Computed values

At the r2SCAN+rVV10 level, a neutral Sb atom on Si's site in Si(110) with hydrogen termination (cell area 1.25 nm²) shows a Hirshfeld charge of the Sb atom (in the top atomic layer) of 0.22 e, a Hirshfeld charge of the Sb atom (in the second atomic layer) of 0.14 e, a Hirshfeld charge of the Sb atom (in the third atomic layer) of 0.14 e, a Hirshfeld charge of the Sb atom (in the fourth atomic layer) of 0.14 e, a Hirshfeld charge of the Sb atom (in the sixth atomic layer) of 0.14 e and a Hirshfeld charge of the Sb atom (in the top atomic layer, without that site's H) of 0.07 e. At the optB88-vdW//rev-vdW-DF2 level, CO₂ adsorbed on Rh(111) with a precoverage of 6.0 CO nm⁻² (supercell area of 1.01 nm²) (remark: the same calculation in rev-vdW-DF2 missed its lab check on clean surfaces) shows an Ead (negative = bound) of -0.39 eV and a ΔE_ads relative to the clean surface (positive = weaker adsorption) of -0.16 eV. According to transition-state theory on rev-vdW-DF2//r2SCAN+rVV10, the reaction O-[C3H9Si]* + HfCpCl3 → O-Hf(C5H5)Cl2* + [C3H9Si]Cl (HfCpCl3 = trichloro(cyclopentadienyl)hafnium) at a full inhibitor layer of (dimethylamino)trimethylsilane (bound by SiMe3(NMe2) + H* → SiC3H9* + C2H7N; 2.5 per nm²) on amorphous HfO₂ with 6.7 OH per 100 Å² of surface (in-plane cell area 1.19 nm², pressure of the gas 10 Pa) (remark: not checked against measurements; from a constrained structure, not a true saddle; one patch of a glass that a learned potential made; the products lie above the transition state; with estimated vibrations) has an Arrhenius activation energy for reaction from the adsorbed state (250 °C) of 0.81 eV, a log10 k_fwd (k_fwd in s⁻¹, adsorbed reactant) at 250 °C of 4.2 and a log10 of the reaction probability at 250 °C of -8.6. At the CCSD(T)//ωB97X-D3(BJ) level, the gas-phase dissociative electron attachment e⁻ + AlCl(OSiMe3) → Al(OSiMe3) + Cl⁻ (remark: not checked against measurements) shows a 0 K thermochemical threshold energy of -0.58 eV. At the HSE06 on r2SCAN geometries level, a Zn atom (bonded to 4 O at 1.94 to 2.02 Å) in amorphous InGaZnO4 (cooled at 270 K/ps) (defect-free, quenched sample 6) (remark: such values missed their lab check; a learned potential made the glass; the sign means little, as η is near 1) shows an electric quadrupole interaction constant C_Q(⁶⁷Zn) of -19.1 MHz. At the HSE06 level, polar orthorhombic (Pca21) HfO₂ with Te on 12.5% of the cation sites (relaxed lattice parameters and positions (zero stress), one Hf₂₈Te₄O₆₄ SQS, no configurational averaging) (remark: not checked against measurements) shows a calculated band gap (counting any defect levels) of 4.6 eV. At the PBEsol on r2SCAN geometries level, Mo_i in amorphous Al₂O₃ (charge state q = 0, lowest-energy site per supercell, averaged over supercells) (remark: not checked against measurements; a learned potential made the glass) shows a dissolution energy relative to bulk Mo of 5.12 eV and a dissolution energy with respect to a free Mo atom of -2.00 eV. According to r2SCAN+rVV10//rev-vdW-DF2, AlH₃Cl* → AlH₃* + Cl* on Al/Sc-terminated Al₃Sc(111) (remark: this method puts whole depositions too far uphill) has a reaction energy at infinite separation of the adsorbed species of -0.45 eV. According to scalar-relativistic MP2, an isolated pair of neutral Li and Ni atoms (lowest electronic state found, relative to the separate atoms) (remark: not checked against measurements; less sure, as one determinant describes the pair poorly) has an interaction energy at a separation of 1 Å of 11.99 eV, an interaction energy at a separation of 1.1 Å of 7.777 eV and an interaction energy at a separation of 1.2 Å of 5.173 eV. At the HISS level, Cl on O's site in amorphous Ga-Zn oxide (Ga:Zn = 1:5) (Fermi level at the conduction band minimum, against ½Cl2 and ½O2) (remark: a learned potential made the glass; not checked against measurements; some of its traps are shallow in r2SCAN, and may ionise in a larger cell) shows a standard deviation of the formation energy over sites, charge state -1 of 0.63 eV. According to rev-vdW-DF2, an ordered monolayer of the sulfonic acid C12H26O3S (R-SO3H → RSO3* + ½ H2, R = dodecyl) on clean Co(0001) (grafting density 4.76 molecules/nm², 1 per simulation cell) (remark: this kind of calculation missed its lab check; such changes were mostly too negative) has a work function shift relative to the uncoated surface of -0.80 eV. At the DD-r2SCAN level, an Au interstitial in beta-Si₃N₄ (P6₃/m) (M_tot = 1 μ_B at q = 0, M_tot = 0 μ_B at q = -1) (remark: such values missed their lab check) shows a FWHM at 0 K of the luminescence from electron capture by a centre of charge 0 of 0.61 eV and a full width at half maximum of the emission band at 0 K for hole capture at charge -1 of 0.60 eV. According to a collision-limit estimate on ωB97M(2)//PBE0-D3(BJ), the gas-phase reaction Ge(mmp)2 → Ge(mmp) + mmp (mmp: 1-methoxy-2-methyl-2-propoxo) (remark: not checked against measurements) has a log10(k∞,max/s⁻¹) at 200 °C of -24.1, a log10(k∞,max/s⁻¹) at 300 °C of -16.1 and a log10(k∞,max/s⁻¹) at 400 °C of -10.5. According to PBEsol on r2SCAN geometries, the titanium monovacancy at a (111) CTB (coherent twin boundary) centered on a cation layer in cubic TiN (Fm-3m) (remark: not checked against measurements; the reference site may not be converged) has a segregation energy at the site closest to the fault plane (negative = bound) of 0.577 eV and a minimum segregation energy among sites near the fault, negative if attractive of 0.193 eV. According to rev-vdW-DF2//r2SCAN+rVV10, amorphous SiO₂ with 4.1 F per nm², with adsorbed HCl (molecular adsorbate, areal density 0.69 nm⁻²) (remark: not checked against measurements; one small patch, and a learned potential made the glass; the surface is metastable, as it has a lower form) has an energy of adsorption, negative when adsorption is favorable of -0.26 eV. At the CCSD(T)//ωB97X-D3(BJ) level, the dissociative attachment process e + SbF₅ → F⁻ + SbF₄ in the gas phase (remark: not checked against measurements) shows a 0 K thermochemical threshold energy of 1.18 eV. According to r2SCAN ΔSCF on r2SCAN+rVV10 geometries, a surface Zr atom (bonded to 6 O, and to O of the adsorbate; 1.0 Å below the adsorbate-free surface's top heavy atom; one of 2 alike) beside intact adsorbed acetylacetone (enol) on pristine (-111) facet of m-ZrO₂ (at a coverage of 0.75/nm²) (remark: its lab check passed, but had no case like this; at best metastable, as a reacted form is lower; less sure for a transition metal in a compound) has a XPS chemical shift of Zr 3d5/2 from the substrate component of 0.05 eV, an initial-state term of ΔEB(Zr 3d5/2) relative to the substrate line of 0.05 eV and a Zr 3d5/2 core-level shift from the substrate line (final-state part only) of 0.00 eV. At the transition-state theory with Eckart tunneling on r2SCAN-D4//ωB97X-D3(BJ) level, the gas-phase ligand exchange MoH2Cp2 + AlI3 → MoHCp2I + AlHI2 (remark: not checked against measurements; the pair may be trapped as a complex) shows a log10 of the high-pressure-limit rate constant (cm³ molecule⁻¹ s⁻¹) at 100 °C of -19.2, a log10 of the high-pressure-limit rate constant (cm³ molecule⁻¹ s⁻¹) at 200 °C of -18.6, a log10 of the high-pressure-limit rate constant (cm³ molecule⁻¹ s⁻¹) at 300 °C of -18.2 and a log10 of the high-pressure-limit rate constant (cm³ molecule⁻¹ s⁻¹) at 400 °C of -17.9. At the r2SCAN+rVV10 level, Ga-substituted wurtzite AlN (66.7% cation-site substitution) (relaxed lattice parameters and positions (zero stress), one Ga₃₂Al₁₆N₄₈ SQS, no configurational averaging) shows an open-circuit LA velocity along c, vL^D of 8.90 km/s. According to r2SCAN with HSE06 band edges, a H interstitial in hafnon (HfSiO₄) (under the most favourable growth conditions for the dopant, Δμ_H = -0.71 eV relative to the elemental phase) (remark: a lower state may be missing; not checked against measurements) has an energy of formation for net charge +1 with the electron chemical potential at the VBM of -1.87 eV, an energy of formation for net charge -1 with the electron chemical potential at the VBM of 7.36 eV and a formation energy ΔEf with the Fermi level at the center of the bandgap of 1.75 eV. At the PBE0-D3(BJ)//ωB97X-D3(BJ) level, the gas-phase dissociation TaCl(OMe) → Ta(OMe) + Cl (remark: not checked against measurements; a ground state's spin is unsure) shows a D_0 of 5.42 eV. According to r²SCAN, orthorhombic Bi₄Ba₃Li₄ (Immm) (relaxed using the r2SCAN functional, a the shortest axis and c the longest) (remark: without dispersion, so weakly bound layers or chains may lie too far apart) has a (ρ₀λ)_a, constant mean free path of 142 ×10⁻¹⁶ Ω m², a resistivity–mean free path product for transport along b, constant-λ approximation of 66.1 ×10⁻¹⁶ Ω m², a product of bulk resistivity and electron mean free path for current along c, with constant mean free path of 610 ×10⁻¹⁶ Ω m² and a ratio λ/⟨σ⟩ of mean free path to direction-averaged conductivity (constant λ) of 126 ×10⁻¹⁶ Ω m². At the r2SCAN+rVV10 level, wurtzite AlN in which Ti replaces 2.08% of the cations and C replaces 2.08% of the anions (relaxed lattice parameters and positions (zero stress), one Al₄₇TiCN₄₇ SQS, no configurational averaging) shows a volume per cation of 20.86 Å3, an axial ratio of 1.597 and a mean wurtzite internal parameter u of 0.3822. According to ωB97M-V//ωB97X-D3(BJ), gaseous Me-amd (name: the neutral radical of the N,N'-dimethylacetamidinato ligand) has an electron affinity (adiabatic) of 1.68 eV. At the rev-vdW-DF2 level, an ordered monolayer of the phosphonic acid C18H39O3P (R-PO(OH)2 → RPO3H* + H*, R = octadecyl, H* on a surface anion) on pristine (0001) face of the α polymorph of Al₂O₃ (grafting density 2.56 molecules/nm², 1 per simulation cell) (remark: this kind of calculation missed its lab check; such tilts were far too large; protons moved, so the layer isn't quite the equation's product; includes a rearrangement of the surface) shows a chain tilt with respect to the substrate normal of 63 degrees. According to HSE06 on r2SCAN geometries, an O atom (bonded to 2 In and 2 Zn; 3.28 Å from the defect) at interstitial H (charge -1; as H on metal; nearest metals Zn at 1.6 Å, Zn at 1.7 Å, In at 3.0 Å, Zn at 3.3 Å and In at 3.4 Å) in amorphous In-Zn oxide (In:Zn = 2:1) (remark: such values missed their lab check; a learned potential made the glass; usually not the lowest form at this charge) has a nuclear quadrupole coupling constant C_Q of ¹⁷O of 2.69 MHz. At the r2SCAN+rVV10 level, TiO₂(110) (rutile, initially clean) + 0.9 HBr(ads) per nm² (1.15 nm² supercell) (remark: sensitive to the slab's thickness) shows a mean net atomic charge (Bader) of added H with 1 O neighbours of 0.61 e and an average H-O distance for added H with 1 bonded O neighbors of 0.973 Å. According to scalar-relativistic PBE0, a neutral Sr atom interacting with a neutral W atom in vacuum (lowest-energy state found, with respect to the isolated atoms) (remark: not checked against measurements; lacks spin-orbit coupling, which matters here) has an interaction energy at a separation of 1.8 Å of 6.643 eV, an interaction energy at a separation of 2 Å of 2.995 eV, an interaction energy at a separation of 2.2 Å of 1.254 eV, an interaction energy at a separation of 2.4 Å of 0.469 eV, an interaction energy at a separation of 2.6 Å of -0.345 eV and an interaction energy at a separation of 2.8 Å of -0.783 eV. At the RPBE ΔSCF on r2SCAN+rVV10 geometries level, an Al atom (in AlCl3; bonded to 3 Cl, and to 2 Si and 2 Ti of the surface) of reacted AlCl3 (inserted into a surface bond) on bare C54-TiSi2(001) (coverage 0.64 per nm²) (remark: its lab check passed, but had no case like this; the thin slab distorts; the surface is metastable, as it has a lower form; its calibration, in a metal, may not carry over; other products may be lower) shows an Al 2p3/2 BE (vs. EF, one-point calibration to experiment) of 74.36 eV. According to RPBE on rescaled r2SCAN geometries, a freestanding (110) thin film (t = 0.57 nm) of tetragonal Al₂Cu (I4/mcm) ([1-1-1] transport at 300 K, 5-atomic-layer slab with two Al-terminated surfaces, each cleaved 1.35 Å above the underlying Al layer, top side carrying an ordered H adlayer of 4.9 × 10¹⁴ atoms/cm²) (remark: not checked against measurements) has a ballistic electrical conductance per unit transverse length of 6.26 G₀/nm, a Sharvin conductance per unit cross section GSh/A of 0.841 ×10¹⁵ S/m², an area-normalized ballistic conductance relative to bulk of 0.866, a ratio of electrical conductivity to that of the bulk for a common constant relaxation time of 0.548 and a ballistic conductance normalized to the clean-film value in the same crystallographic direction of 0.803. At the RPBE on rescaled r2SCAN geometries level, vacancy-trapped nitrogen in cubic Pt (Fm-3m) (equilibrium vacancies, 1 bar NH₃ + 1 bar H₂, compound formation excluded) (remark: not checked against measurements; run without spin, though r2SCAN would give the crystal moments; a site further from the vacancy may bind it more) shows a log10 of the nitrogen solubility (atoms per host atom) at 100 °C of -41.7, a log10 of the nitrogen solubility (atoms per host atom) at 400 °C of -22.1 and a log10 of the nitrogen solubility (atoms per host atom) at 800 °C of -12.8. At the r²SCAN level, Pt migration by the interstitial mechanism in Ti2N (P42/mnm) (remark: not checked against measurements) shows an Em along [001] of 0.57 eV, a migration barrier in all three dimensions of 2.08 eV and a transition-state solution energy of Pt, highest saddle, vs. elemental bulk Pt of 4.17 eV.